Relaxed structures from a DFT study of C on O's site next to La on Zr's site in ZrO2 (P21/c); at a 4-fold site of O

They can include metastable forms, forms that only their symmetry keeps from distorting, and reference structures, such as a clean host or a free molecule. Many lattices were held, and may come from another functional. Learned potentials proposed many of the starting structures, and made any amorphous part.

A supercell with the defect (1 C, 1 La, 47 O and 23 Zr atoms, net moment 1 μB), relaxed in r2SCAN:
72
Lattice="-6.0151 5.2249 5.2704 -6.0151 -5.2249 5.2704 3.43 0 10.5114" pbc="T T T"
O -3.549 0.853 3.508
Zr -1.753 -0.199 3.737
Zr -4.635 -2.759 4.144
Zr -4.739 2.364 4.151
O -2.897 -1.736 4.409
O -1.123 1.271 5.16
O -0.611 -1.256 5.384
O -5.747 -1.246 5.372
O -3.938 -3.302 6.068
O -4.055 1.895 6.158
Zr -2.197 -2.389 6.356
Zr -2.181 2.813 6.375
Zr -7.489 2.642 6.621
Zr -0.006 0.227 6.75
Zr -5.094 0.196 6.806
O -3.297 -0.763 7.024
O -6.785 -3.856 7.825
O -1.572 1.36 7.788
O -6.678 1.221 7.876
O -6.173 -1.369 8.001
O -1.008 -1.337 8.018
O -6.318 3.733 8.101
Zr 2.547 0.028 8.736
O 0.708 0.842 8.703
O -9.504 0.878 8.716
O -4.368 -4.409 8.831
O -4.361 0.822 8.753
Zr -7.789 -0.265 9.032
Zr -2.604 -0.196 8.991
Zr -5.527 -2.866 9.399
Zr -5.537 2.343 9.478
O -3.774 -1.766 9.654
O -3.783 3.409 9.657
O -9.092 -1.693 9.762
O -1.975 1.271 10.428
O -7.138 1.241 10.455
O -6.653 -1.292 10.618
O -1.445 -1.255 10.617
O -4.82 -3.428 11.385
O -4.816 1.76 11.39
O 0.36 1.754 11.356
Zr -3.073 -2.345 11.577
Zr -3.069 2.822 11.612
La -11.147 0.022 11.896
Zr -6.006 0.195 12.073
Zr -0.821 0.229 12.057
O -4.249 4.407 12.218
O 0.858 -0.897 12.349
O -9.107 -0.792 12.348
O -4.232 -0.827 12.306
O -2.324 -3.824 12.926
O -7.539 1.37 13.076
O -2.421 1.361 13.051
O -1.897 3.892 13.199
O -6.941 -1.355 13.301
O -1.935 -1.312 13.25
O -5.209 0.92 13.981
Zr -8.646 -0.221 14.281
Zr -3.495 -0.218 14.268
Zr -6.411 -2.814 14.704
Zr -6.454 2.364 14.666
O -4.686 -1.715 14.974
O -4.365 3.471 14.992
O -2.876 -3.808 15.492
O -7.981 1.282 15.631
C -3.146 3.804 15.582
O -2.87 1.209 15.727
O -7.505 -1.271 15.888
O -5.746 1.725 16.562
Zr -3.881 -2.409 16.876
Zr -6.819 0.158 17.294
O -5.078 -0.878 17.606

A supercell with the defect (1 C, 1 La, 47 O and 23 Zr atoms, net moment 1 μB), relaxed in HSE06:
72
Lattice="-6.0151 5.2249 5.2704 -6.0151 -5.2249 5.2704 3.43 0 10.5114" pbc="T T T"
O -3.507 0.916 3.441
Zr -1.756 -0.197 3.738
Zr -4.627 -2.756 4.144
Zr -4.725 2.358 4.148
O -2.947 -1.644 4.471
O -1.098 1.268 5.149
O -5.766 -1.252 5.39
O -0.625 -1.26 5.399
O -3.881 -3.371 5.996
O -3.981 1.782 6.074
Zr -2.198 -2.379 6.352
Zr -2.18 2.808 6.372
Zr -7.499 2.646 6.623
Zr -5.091 0.195 6.803
Zr 0.007 0.228 6.754
O -3.341 -0.84 7.092
O -6.775 -3.852 7.819
O -1.555 1.348 7.775
O -6.665 1.218 7.854
O -6.194 -1.364 8.019
O -1.021 -1.339 8.032
O -6.337 3.733 8.116
O -9.451 0.954 8.645
Zr 2.556 0.025 8.744
O -4.33 0.881 8.707
O 0.737 0.886 8.67
O -4.328 -4.343 8.788
Zr -7.794 -0.262 9.027
Zr -2.61 -0.2 8.994
Zr -5.522 -2.865 9.404
Zr -5.531 2.342 9.48
O -3.806 -1.712 9.71
O -3.822 3.463 9.729
O -9.135 -1.619 9.815
O -7.117 1.248 10.439
O -1.961 1.278 10.417
O -6.68 -1.289 10.633
O -1.455 -1.263 10.626
O 0.385 1.716 11.31
O -4.797 -3.461 11.358
O -4.788 1.718 11.358
Zr -3.075 -2.339 11.584
Zr -3.072 2.829 11.62
La -11.156 0.044 11.908
Zr -5.995 0.199 12.073
Zr -0.818 0.238 12.054
O -4.252 -0.863 12.348
O -4.273 4.367 12.275
O -9.215 -0.938 12.45
O 0.826 -0.94 12.385
O -2.315 -3.831 12.921
O -2.404 1.359 13.042
O -7.538 1.351 13.058
O -1.903 3.904 13.206
O -6.961 -1.342 13.305
O -1.947 -1.302 13.263
O -5.192 0.954 13.942
Zr -8.653 -0.235 14.287
Zr -3.501 -0.215 14.271
Zr -6.406 -2.812 14.7
Zr -6.466 2.348 14.658
O -4.711 -1.673 15.011
O -4.359 3.503 15.034
O -2.858 -3.792 15.48
O -7.973 1.285 15.625
C -3.141 3.818 15.607
O -2.844 1.217 15.707
O -7.516 -1.273 15.896
O -5.707 1.674 16.506
Zr -3.893 -2.403 16.877
Zr -6.814 0.167 17.294
O -5.11 -0.923 17.648

A supercell with the defect (1 C, 1 La, 47 O and 23 Zr atoms, net moment 1 μB), relaxed in PBEsol:
72
Lattice="-6.0151 5.2249 5.2704 -6.0151 -5.2249 5.2704 3.43 0 10.5114" pbc="T T T"
O -3.531 0.874 3.48
Zr -1.751 -0.203 3.738
Zr -4.632 -2.766 4.142
Zr -4.735 2.361 4.152
O -2.92 -1.7 4.435
O -1.113 1.27 5.156
O -0.617 -1.258 5.388
O -5.751 -1.244 5.378
O -3.918 -3.334 6.038
O -4.015 1.842 6.12
Zr -2.197 -2.381 6.355
Zr -2.174 2.817 6.374
Zr -7.487 2.648 6.621
Zr -5.093 0.203 6.806
Zr -0.006 0.232 6.753
O -3.319 -0.799 7.056
O -6.783 -3.853 7.823
O -1.566 1.355 7.785
O -6.67 1.221 7.872
O -6.18 -1.367 8.008
O -1.013 -1.339 8.022
O -6.321 3.734 8.106
Zr 2.558 0.029 8.734
O -4.344 0.847 8.735
O -9.482 0.903 8.689
O 0.721 0.857 8.691
O -4.35 -4.382 8.809
Zr -7.787 -0.27 9.03
Zr -2.601 -0.205 8.995
Zr -5.528 -2.873 9.401
Zr -5.538 2.335 9.479
O -3.791 -1.743 9.679
O -3.802 3.43 9.687
O -9.102 -1.671 9.777
O -1.971 1.273 10.426
O -7.133 1.242 10.45
O -6.659 -1.289 10.625
O -1.448 -1.258 10.621
O 0.372 1.743 11.34
O -4.81 -3.443 11.375
O -4.804 1.741 11.379
Zr -3.075 -2.333 11.583
Zr -3.068 2.83 11.616
La -11.163 0.037 11.903
Zr -6.007 0.203 12.074
Zr -0.822 0.239 12.057
O -4.263 4.389 12.239
O -4.246 -0.841 12.327
O 0.847 -0.913 12.362
O -9.159 -0.848 12.384
O -2.317 -3.822 12.923
O -2.417 1.36 13.049
O -7.544 1.361 13.07
O -1.899 3.896 13.2
O -6.95 -1.351 13.302
O -1.94 -1.308 13.255
O -5.202 0.934 13.969
Zr -8.647 -0.236 14.283
Zr -3.493 -0.22 14.27
Zr -6.41 -2.819 14.704
Zr -6.467 2.352 14.665
O -4.696 -1.699 14.987
O -4.352 3.481 15.009
O -2.873 -3.8 15.488
O -7.982 1.279 15.63
C -3.137 3.815 15.591
O -2.863 1.218 15.723
O -7.508 -1.274 15.889
O -5.733 1.712 16.542
Zr -3.881 -2.397 16.877
Zr -6.819 0.167 17.29
O -5.089 -0.891 17.618

A supercell with the defect (1 C, 1 La, 47 O and 23 Zr atoms, net moment 1 μB), relaxed in RPBE:
72
Lattice="-6.0151 5.2249 5.2704 -6.0151 -5.2249 5.2704 3.43 0 10.5114" pbc="T T T"
O -3.575 0.811 3.555
Zr -1.752 -0.201 3.738
Zr -4.637 -2.765 4.147
O -2.866 -1.795 4.366
O -1.134 1.272 5.164
O -0.603 -1.253 5.375
O -5.735 -1.241 5.363
O -3.97 -3.268 6.11
O -4.094 1.958 6.202
Zr -2.202 -2.391 6.356
Zr -2.183 2.818 6.376
Zr -7.48 2.648 6.62
Zr -0.009 0.228 6.746
Zr -5.094 0.202 6.806
O -3.274 -0.717 6.978
O -6.793 -3.858 7.825
O -1.58 1.366 7.794
O -6.689 1.227 7.89
O -6.16 -1.373 7.991
O -1 -1.342 8.01
O -6.299 3.739 8.091
Zr 2.547 0.031 8.732
O 0.691 0.81 8.731
O -4.391 -4.447 8.849
O -9.542 0.82 8.77
O -4.379 0.787 8.781
Zr -7.787 -0.27 9.037
Zr -2.599 -0.197 8.988
Zr -5.527 -2.871 9.393
Zr -5.539 2.342 9.477
O -3.752 -1.799 9.616
O -3.763 3.378 9.617
O -9.054 -1.751 9.72
O -1.986 1.266 10.434
O -7.15 1.236 10.464
O -6.633 -1.291 10.612
O -1.436 -1.248 10.612
O -4.831 -3.407 11.404
O -4.833 1.788 11.414
O 0.341 1.787 11.39
Zr -3.072 -2.34 11.573
Zr -3.066 2.823 11.609
La -11.151 0.012 11.885
Zr -6.013 0.197 12.073
Zr -0.821 0.231 12.062
O -4.232 4.433 12.184
O 0.881 -0.863 12.323
O -4.219 -0.8 12.278
O -9.073 -0.733 12.292
O -2.328 -3.815 12.929
O -7.549 1.377 13.084
O -2.433 1.364 13.057
O -1.925 -1.317 13.245
O -1.888 3.885 13.196
O -6.936 -1.361 13.295
O -5.222 0.901 14.012
Zr -8.648 -0.221 14.272
Zr -3.492 -0.221 14.267
Zr -6.414 -2.818 14.705
Zr -6.461 2.364 14.672
Zr -1.316 2.368 14.667
O -4.671 -1.742 14.945
O -4.354 3.458 14.968
O -2.889 -3.819 15.504
O -7.992 1.274 15.634
C -3.136 3.798 15.57
O -2.887 1.206 15.739
O -7.495 -1.267 15.881
O -5.774 1.769 16.606
Zr -3.877 -2.409 16.876
Zr -6.818 0.157 17.296
O -5.055 -0.841 17.574
